DFT (PBE) predicts that In4 Mn5 Ni10 Sb1 [R-3m, no. 166] has a lattice constant a of 4.277 Å and a lattice constant c of 52.36 Å. r2SCAN meta-GGA predicts that CaBi2Pb [P4/mmm] has a lattice constant a of 5.148 Å, a lattice constant c of 4.632 Å, a density of 8.998 g/cm³, a mean distance to the nearest neighbour of 3.463 Å, a shortest distance from Bi to its first shell of neighbours of 3.463 Å and a longest distance from Bi to its first shell of neighbours of 3.640 Å. PBE+D3(BJ) gives Ga1 In3 S2 Se2 [P3m1, no. 156] a lattice constant a of 3.879 Å, a lattice constant c of 16.26 Å, a density of 4.986 g/cm³, a mean distance to the nearest neighbour of 2.550 Å, a shortest distance from In to its first shell of neighbours of 2.533 Å and a longest distance from In to its first shell of neighbours of 2.781 Å. DFT (PBE) predicts that SrPbSn2O6 [Amm2] has a lattice constant a of 4.191 Å, a lattice constant b of 8.203 Å, a lattice constant c of 8.125 Å, a density of 7.469 g/cm³ and a mean distance to the nearest neighbour of 2.176 Å.